Calculated properties

r²SCAN run on Mg4SiP4 (P-43m, no. 215) finished: net spin moment = 0.00 Bohr magnetons per atom
HSEsol run on LaInSe2 (Amm2, no. 38) finished: net spin moment = 0.00 Bohr magnetons per atom
r2SCAN+rVV10 run on manganese disulfide (R-3m, no. 166) finished: net spin moment = 0.00 Bohr magnetons per atom
r²SCAN run on K2CaSnO4 (C2/m, no. 12) finished: net spin moment = 0.00 Bohr magnetons per atom